{"formula": "Ru(0001) with a (2×2) overlayer of 0.25 ML O in hcp hollow sites", "case": "reaction Hf(NMe2)4 → C8H23HfN4* + H* (by C-H scission, on the surface's metal atoms; Hf(NMe2)4 = tetrakis(dimethylamido)hafnium) at a full inhibitor layer of (dimethylamino)trimethylsilane (bound by SiMe3(NMe2) → SiC3H9* + C2H6N*; 1.1 per nm²), less one molecule per cell,, 1.76 nm² cell", "xc": "r2SCAN+rVV10", "reacting C-H distance at the transition state [Å]": 1.33, "reacting H-Ru distance at the transition state [Å]": 1.79, "reacting C-Ru distance at the transition state [Å]": 2.29}
{"formula": "clean (111) surface of copper", "case": "full inhibitor layer of dichlorodimethylsilane (bound by SiMe2Cl2 → SiC2H6Cl* + Cl*), 1.48 nm² cell, 2.0 molecules per nm²", "xc": "r2SCAN+rVV10", "remark": "this layer may not form", "mean length of the Si-Cu bonds to the surface [Å]": 2.48, "mean length of the Cl-Cu bonds to the surface [Å]": 2.57, "mean Bader charge of a molecule's largest adsorbed fragment [e]": -0.04, "change in the cell's dipole moment from the uninhibited surface (positive if its positive end points outward) [e Å]": 0.43}
{"formula": "amorphous HfO2 with 6.7×10¹⁴ OH/cm²", "case": "reaction O-H* + InMe3 → O-InMe2* + CH4 (InMe3 = trimethylindium) at a full inhibitor layer of aniline (bound by aniline + OH* → C6H6N* + H2O; 4.2 per nm²), 1.19 nm² cell", "xc": "optB88-vdW//r2SCAN+rVV10", "remark": "not checked against measurements; one patch of a glass that a learned potential made", "transition-state energy (relative to the separated reactants) [eV]": 0.72, "activation barrier (from the adsorbed state) [eV]": 1.47, "shift of the transition-state energy by the inhibitor (inhibited less uninhibited surface, each at its best site) [eV]": 1.46, "reaction energy (from the separated reactants to the adsorbed products) [eV]": -1.02, "reaction energy (from the separated reactants to the separated products) [eV]": -1.53}
{"formula": "model of the native oxide film on cobalt, wurtzite CoO(0001) with bridging OH at a surface density of 5.7 nm⁻²", "case": "reaction O-H* + SiMe2(NMe2)2 → O-SiMe2(NMe2)* + HNMe2 (SiMe2(NMe2)2 = bis(dimethylamino)dimethylsilane), 1.40 nm² cell", "xc": "HSE06-D3(BJ)//r2SCAN+rVV10", "remark": "not checked against measurements", "reaction energy (from the separated reactants to the adsorbed products) [eV]": -1.65, "reaction energy (from the separated reactants to the separated products) [eV]": -1.22, "desorption energy of the gaseous product [eV]": 0.44}
{"formula": "amorphous SiO2 with 4.1 OH per nm²", "case": "reaction O-H* + Ru(EtCp)2 → O-Ru(EtCp)* + EtCpH (Ru(EtCp)2 = bis(ethylcyclopentadienyl)ruthenium) at a full inhibitor layer of (diethylamino)trimethylsilane (bound by SiMe3(NEt2) + H* → SiC3H9* + C4H11N; 2.8 per nm²), less one molecule per cell,, 1.45 nm² cell, gas at 10 Pa", "xc": "transition-state theory on optB88-vdW//r2SCAN+rVV10", "remark": "not checked against measurements; one patch of a glass that a learned potential made; the slab has a lower form; with estimated vibrations", "log10 of the rate constant of desorption of the gaseous product in s⁻¹ (250 °C)": 9.5}
{"formula": "TiN (100), bare", "case": "reaction [C4H9S]* + Mo(CO)6 → [C4H9S]Mo(CO)5* + CO at a full inhibitor layer of butanethiol (bound by BuSH → C4H9S* + ½ H2; 5.6 per nm²), less one molecule per cell,, 1.78 nm² cell, gas at 10 Pa", "xc": "transition-state theory on rev-vdW-DF2//r2SCAN+rVV10", "remark": "not checked against measurements; an unconfirmed saddle; the reference layer relaxed to a lower form; with estimated vibrations", "log10 of the net rate per site in s⁻¹, ignoring competing reactions (150 °C)": -32.5, "log10 of the net rate per site in s⁻¹, ignoring competing reactions (250 °C)": -26.6, "log10 of the net rate per site in s⁻¹, ignoring competing reactions (350 °C)": -22.7}
{"formula": "amorphous WO3 with 4.1 OH per nm² (a model of tungsten's native oxide), carrying the product of O-H* + MoOF4 → O-MoOF3* + HF", "case": "reaction MoOF3* + H2 → MoHF3(OH)*, 1.46 nm² cell, gas at 10 Pa", "xc": "transition-state theory on optB88-vdW//r2SCAN+rVV10", "remark": "not checked against measurements; from a constrained structure, not a true saddle; one patch of a glass that a learned potential made; the precursor's own reaction is doubtful; the product can fall back, so it assumes a further step that takes 1 s; with estimated vibrations", "log10 of the net rate per site in s⁻¹, ignoring competing reactions (150 °C)": -23.1, "log10 of the net rate per site in s⁻¹, ignoring competing reactions (250 °C)": -20.9, "log10 of the net rate per site in s⁻¹, ignoring competing reactions (350 °C)": -19.3, "log10 of the net rate per site in s⁻¹, ignoring competing reactions (450 °C)": -18.3}
{"formula": "bare W(110)", "case": "reaction HfCpCl3 → Hf(C5H5)Cl2* + Cl* (HfCpCl3 = trichloro(cyclopentadienyl)hafnium) at a full inhibitor layer of aniline (bound by aniline → C6H6N* + ½ H2; 2.7 per nm²), 1.48 nm² cell", "xc": "r2SCAN+rVV10", "remark": "not checked against measurements", "reaction energy (from the separated reactants to the adsorbed products) [eV]": -0.98}
{"formula": "hydroxylated monoclinic ZrO2(-111), with 4.5 bridging OH per nm², carrying the product of Ru(C6H6)(chd) → Ru(C6H6)* + chd", "case": "H2 adsorbed, 1.33 nm² cell", "xc": "optB88-vdW//r2SCAN+rVV10", "remark": "not checked against measurements", "molecular adsorption energy (negative if bound) [eV]": -0.17}
{"formula": "bare amorphous Al2O3", "case": "bis(cyclopentadienyl)ruthenium adsorbed, 1.11 nm² cell, gas at 10 Pa", "xc": "transition-state theory on rev-vdW-DF2//r2SCAN+rVV10", "remark": "this method missed its lab check on desorption; includes a rearrangement of the surface; one patch of a glass that a learned potential made", "log10 of the equilibrium fractional coverage by the intact molecule, ignoring reactions (250 °C)": -3.0}
{"formula": "silicon (100)-(2×1) surface in which every dimer carries one NH2 group and one hydrogen atom (NH2 always on the same side of the row)", "case": "MoCl5 adsorbed, 1.18 nm² cell", "xc": "r2SCAN+rVV10", "remark": "includes a rearrangement of the surface; the adsorbed molecule has a nearly broken bond", "shortest distance from the molecule's Cl to the surface's Si [Å]": 2.12, "shortest distance from the molecule's Cl to the surface's H [Å]": 2.25, "elongation of the molecule's most stretched Mo-Cl bond on adsorption [%]": 21}
{"formula": "native oxide of molybdenum, modeled as amorphous MoO3 with 4.1 OH per nm²", "case": "reaction O-H* + Hf(NMe2)4 → O-Hf(NMe2)3* + HNMe2 (Hf(NMe2)4 = tetrakis(dimethylamido)hafnium) at a full inhibitor layer of pyridine (bound by pyridine → C5H4N* + H*; 2.0 per nm²), 1.46 nm² cell", "xc": "rev-vdW-DF2//r2SCAN+rVV10", "remark": "not checked against measurements; its electronic state is in doubt; one patch of a glass that a learned potential made", "reaction energy (from the separated reactants to the separated products) [eV]": -1.47}
{"formula": "Mo(110), with half a layer of O in threefold hollows (2×1)", "case": "tetrakis(dimethylamido)hafnium adsorbed on a full inhibitor layer of (dimethylamino)trimethylsilane (bound by SiMe3(NMe2) → SiC3H9* + C2H6N*; 1.1 per nm²), 1.82 nm² cell", "xc": "r2SCAN+rVV10", "remark": "not checked against measurements; it binds more strongly between the inhibitors", "molecular adsorption energy (negative if bound) [eV]": -0.86}